Calculated properties

Crystal, Case, Method, Remark, Calculated energy gap of the slab prior to the recoil event [eV]
surface obtained by adding 0.8 HBr units per nm² to clean Si(100) with p(2×2) dimer buckling, "recoil ejection of SiBr from the surface, center-of-mass impulse on SiBr along the outward normal, with its Si atom 2.09 Å below the highest atom and 3 Si-Si bonds to the substrate, cell area 1.18 nm², T = 0 K", r²SCAN, on a coarse k-mesh that may miss the band edges, 0.63